DFT results

aqueous cleavage of the Si-O bond of Si(OH)2-O in the ring Si(OH)2O(Si(OH)2O)2 (a cluster model of strained SiO2) by acid hydrolysis with H3O⁺, 3 additional explicit water molecules, 1 M etchant, associative mechanism
functional: ωB97M-V/C-PCM//B3LYP-D4
remark: this method missed its lab check; probably too high, as the hydronium must stay beside the bond
complexation free energy at 25 °C (reactant complex minus separated reactants): 25.0 kJ mol⁻¹
Gibbs free energy of the first transition state (Si-O bond formation) relative to the separated reactants at 25 °C: 76.0 kJ mol⁻¹
free-energy difference at 25 °C (first intermediate, an adduct, minus separated reactants): 64.5 kJ mol⁻¹
G_rel of the 2nd TS (H transfer, 25 °C, reference: reactants at infinite separation): 83.2 kJ mol⁻¹
relative Gibbs energy of the adduct INT2 (25 °C, separated reactants as zero): 81.0 kJ mol⁻¹
free energy of the third transition state (Si-O bond breaking with hydrogen transfer) with respect to the isolated reactants at 25 °C: 84.6 kJ mol⁻¹

clean GaSb(110), reaction Al (adatom) + Ga (top layer) → Al (top layer) + Ga (adatom) (an adatom's exchange into the top layer), 1.58 nm² cell
functional: r2SCAN+rVV10
remark: its electronic state is in doubt
ZPE contribution to the activation energy: -0.01 eV

MgO [Fm-3m], cleavage on the (311) plane, cut between atomic planes 0.63 Å apart, with O outermost on one side and Mg on the other
functional: r²SCAN
remark: not checked against measurements; may depend on the slab's thickness
work of cleavage into two relaxed (1×1) surfaces: 7.18 J/m²
sum of the unrelaxed surface energies of the two cleavage faces (γ1 + γ2): 8.10 J/m²
rigid W_sep per broken bond: 1.47 eV

dication [Zn(C2H8N2)2(H2O)2]²⁺ in water, octahedral, singlet, ligand bound by 4 amine N; ligand, in any protonation state: ethylenediamine
functional: B3LYP-D4/C-PCM with no outer waters
highest ν_harm: 3837 cm-1

cleavage of hydrogen from surface-bound CH4, with CH3 and H both staying adsorbed, on Mo3Si(110) terminated by silicon
functional: rev-vdW-DF2
remark: the barrier may be too low, as DFT didn't follow the whole path
transition-state C–H bond length for the bond being broken: 1.66 Å
imaginary frequency of the transition state (magnitude, rigid slab): 485 cm-1
q_ads(TS), net Bader charge: -0.58 e
zero-point energy correction to the forward activation energy: -0.10 eV

the gas-phase dissociation BCl(NH3) → B(NH3) + Cl
functional: B2GP-PLYP-D3(BJ)//ωB97X-D3(BJ)
remark: not checked against measurements
bond cleavage energy at 0 K: 4.84 eV

InP (indium phosphide) [F-43m, cubic], ordered Ga-for-In substitution (1 per 4 In sites), neutral In3GaP4 supercell, space group P-43m
functional: PBEsol
average lattice constant a (per host unit cell): 5.768 Å

wurtzite CdSe [P63mc], interstitial C
functional: HSE06
remark: a lower state may be missing; this method missed its lab check on levels
ZPL (h⁺ capture at q = 0): 1.06 eV
Franck–Condon relaxation energy on hole trapping by the 0 charge state: 0.50 eV
average phonon energy for hole capture in charge state 0: 47 meV
classical NMP hole-capture barrier (initial charge state 0): 0.16 eV
luminescence peak if a centre of charge 0 captures a hole radiatively: 0.56 eV
FWHM at 300 K of the luminescence from hole capture by a centre of charge 0: 0.43 eV

monoclinic ZrO2 [P21/c], Te on O's site, on the O site with 4 Zr neighbours at a mean 2.21 Å, net spin 1 μB at charge +5 and 0 μB at charge +4, in a metastable form at charge +4
functional: r²SCAN
remark: it has rearranged away from the named sites; one charge is never the lowest (negative U); an unsure charge correction; such values missed their lab check
photoluminescence linewidth at 0 K for recombination of a conduction-band electron with the defect in charge state +5: 0.46 eV

the aqueous oxidation of the Ge-Ge bond of GeH2(OH)-GeH3 (a cluster model of germanium) by H2O2, 3 further explicit waters, etchant at 1 mol/L, multistep oxidation
functional: LC-ωPBE-D3(BJ)/SMD//B3LYP-D4
remark: this method missed its lab check; ωB97M-V's barriers for Ge and SiGe are far above those from measured etch rates
overall free-energy barrier ΔG‡ (25 °C, largest climb from the reactants or any earlier minimum): 171.2 kJ mol⁻¹
log10 of the reaction rate per bond in 1/s from the Eyring equation at 25 °C with 1 M etchant: -17.2

hydrogen-terminated Si(001)-2×1 surface, in-plane strain −3.0% (positive = tensile), reaction Si2H6(g) + H* → SiH3* + SiH4(g) (exchange with a surface group; the molecule's Si atom gives one of its own H atoms to the leaving group, and takes the surface's) at a surface Si atom, periodic surface cell, 2.22 nm²
functional: HSE06-D3(BJ)//r2SCAN+rVV10
remark: not checked against measurements
E_ads before reaction (negative = bound): -0.49 eV
reaction energy with both reactants and products at infinite separation: -0.38 eV
reaction energy excluding product desorption (separated reactants to adsorbed products): -0.60 eV
energy of desorption of the gaseous product: 0.22 eV

InGaZnO4 quenched into the amorphous state at 3 K ps⁻¹, O atom (bonded to 2 In and 1 Ga; 3.08 Å from the defect) at interstitial H (charge +1; as a hydroxyl; nearest metals Ga at 2.3 Å, Ga at 2.4 Å, In at 2.6 Å, Ga at 3.0 Å and Ga at 3.0 Å)
functional: HSE06 on r2SCAN geometries
remark: such values missed their lab check; a learned potential made the glass
C_Q(¹⁷O): 6.27 MHz

substrate-free (001) film of beta-Ga2O3 (C2/m) made up of 6 cationic layers, indexed on a 12.2 × 3.0 × 5.8 Å cell, 2×1 cell, with 2 × (O replaced by NH) on each face per 37 Å² cell
functional: r2SCAN+rVV10
remark: not checked against measurements; sensitive to the arrangement of H; the k-mesh can miss a band edge
ionization energy averaged over both surfaces: 5.95 eV
mean of the top- and bottom-surface EAs: 4.33 eV
calculated energy band gap (counting any surface states): 1.6 eV

bare RuAl(110), surface Ru atom (bonded to 6 Al and 4 Ru, and to C and Ga of the adsorbate; 0.2 Å above the adsorbate-free surface's top heavy atom) beside reacted GaMe3 (split into CH3Ga (on Ru), CH3 (on Ru) and CH3 (on Al and Ru)), coverage 1.00 per nm²
functional: r2SCAN on r2SCAN+rVV10 geometries
remark: other products may be lower
Bader atomic charge q(Ru) in the electronic ground state: -1.49 e
Bader charge on Ru in the core-hole state, including the charge of the hole: -1.40 e

α-cristobalite SiO2(101) with 4.9 Q³ silanols/nm², O atom (in C2H6O2Si; bonded to C and Si; accepting an H bond from O; one of 2 alike) of the adsorbed product of the step O-Si(nPr)(OMe)2* + H → O-Si(OMe)2* + C3H8 (earlier: Si(nPr)(OMe)3 binds at O-H and loses OMe as MeOH), coverage 0.61 × 10¹⁴ cm⁻²
functional: HSE06 ΔSCF on r2SCAN+rVV10 geometries
remark: its lab check passed, but had no case like this; the product may have lower forms
binding energy Eb of the oxygen 1s level with respect to the vacuum level of the surface without adsorbates (calibrated to one measured line): 538.45 eV
O 1s BE shift from the substrate signal: 0.50 eV

sp²-bonded amorphous BN, reaction B-N + HF → B-F + H-N of one molecule with one B-N bond, before the molecule arrives at one representative 1.46 Å B–N bond, attacked B coordinated by 3 N, leaving N by 3 B at 121° and 129° to that bond
functional: r2SCAN+rVV10
remark: the glass is a bond-switching model
Bader atomic charge Q of the attacked boron centre: 2.26 e
q_Bader(leaving N): -2.27 e

4H-SiC (P63mc) with Bi on 1.56% of the Si sites (7.6×10²⁰ cm⁻³), periodic array of neutral dopants, site beside 4 C (quasi-cubic), at the undoped r2SCAN lattice, site symmetry 3m, no spin-orbit coupling
functional: LAK on r2SCAN geometries
remark: not checked against measurements; another form is close in energy, and other methods may prefer it
net magnetisation per impurity atom: 0.54 μB
site-projected magnetic moment of Bi: 0.09 μB
magnetic moment on the atoms neighboring Bi: 0.20 μB

beta-Si3N4 [P63/m, hexagonal], N interstitial (N(i)), total magnetic moment 1 μB for q = 0 and 0 μB for q = -1, metastable configuration at q = 0
functional: HISS
remark: such barriers missed their lab check, and real ones can be far lower
classical barrier to electron trapping by the defect in charge state 0, from configuration-coordinate curves: 1.84 eV
non-radiative electron-capture barrier by Marcus theory, starting from charge state 0: 0.93 eV
Marcus barrier height for hole trapping at the defect with charge -1: 0.08 eV

Bi adatom on free-standing 1H-MoS2 monolayer with a MoS_6 vacancy, one Mo removed with all six nearest S
functional: r2SCAN+rVV10
remark: not checked against measurements; the empty opening is metastable; the atom falls into the opening, which then holds it; leaving the opening costs more
permeation barrier across the sheet, referenced to the landing site: 0.00 eV

the reaction cyclo[C(CH2CH3)(SiH)CHCHCHCH]* → (EtCp)* + SiH* on Si-terminated CoSi2(111)
functional: harmonic transition-state theory on r2SCAN+rVV10//rev-vdW-DF2
remark: the same calculation in rev-vdW-DF2 missed its lab check on barriers; the barrier may be too low, as DFT didn't follow the whole path
log10 of the forward rate constant in s⁻¹ at 200 °C: 5.1
log10 of the forward rate constant in s⁻¹ at 300 °C: 6.4
log10 of the forward rate constant in s⁻¹ at 400 °C: 7.2
log10 kb (s⁻¹ per site, unit coverages) at 300 °C: 1.6

a-Al2O3 with a surface OH coverage of 7.2 per nm², reaction O-[C4H12NSi]* + MoO2Br2 → O-MoOBr2(O[C4H12NSi])* at a full inhibitor layer of bis(dimethylamino)dimethylsilane (bound by SiMe2(NMe2)2 + H* → SiC4H12N* + C2H7N; 1.8 per nm²), less one molecule per cell,, 10 Pa gas pressure, 1.11 nm² cell
functional: transition-state theory on r2SCAN+rVV10
remark: not checked against measurements; an unconfirmed saddle; one patch of a glass that a learned potential made; other bonds change too; the product can fall back, so it assumes a further step that takes 1 s; the slab has a lower form; with estimated vibrations
base-10 logarithm of the per-site net rate in s⁻¹ at 250 °C, assuming no competing reactions: -4.7
base-10 logarithm of the per-site net rate in s⁻¹ at 400 °C, assuming no competing reactions: -6.4
base-10 logarithm of the per-site net rate in s⁻¹ at 550 °C, assuming no competing reactions: -7.8

single W adatom on a MoS2 monolayer
functional: r2SCAN+rVV10
remark: this method missed its lab check on metal adatoms; one such structure, met by chance
E_ads (free-atom reference) after it has entered or rearranged the surface: -4.421 eV

C-segregated Cu(111)/wz-AlN(000-1) coincidence interface, N-terminated, areal solute density 1/0.72 nm⁻², commensurate 13:9 surface cells, θ = 13.9°, ε(AlN) = -2.2%, -2.2%
functional: PBEsol
remark: the same calculation in r2SCAN missed its lab check; an idealized interface, with no sites tried inside the AlN; the conductor would break within itself first; the fracture surfaces are metastable; includes a transfer of charge that parted faces wouldn't have
ΔW_sep per solute atom (Rice-Wang), solute on the AlN fracture surface, negative for embrittlement: -4.52 eV

non-crystalline In–Ga–Zn oxide with [In]:[Ga]:[Zn] = 2:1:2, O atom (bonded to 4 In; 3.45 Å from the defect) at an O vacancy (charge 0; the missing O was bonded to 1 In, 1 Ga and 2 Zn; nearest metals Zn at 1.5 Å, Ga at 1.7 Å, In at 1.9 Å, Zn at 2.6 Å and Zn at 3.6 Å)
functional: HSE06 on r2SCAN geometries
remark: such values missed their lab check; a learned potential made the glass
C_Q(¹⁷O): -2.70 MHz